DFT results

When G-La2Si2O7 in P2_1/c, No. 14 is calculated with DFT (r2SCAN), the energy above hull is 5 meV/atom, the cohesive energy is 6.86 eV/atom and the density is 4.69 g/cm³. As measured, it has a density of 4.85 g/cm³ (monoclinic).